formula  symmetry  theory  frequency of the lowest Γ-point optical mode (negative values denote imaginary frequencies) [cm-1]
NaLaHf$_{2}$S$_{6}$  No. 38  MACE-MPA-0 (machine-learned potential)  -60.17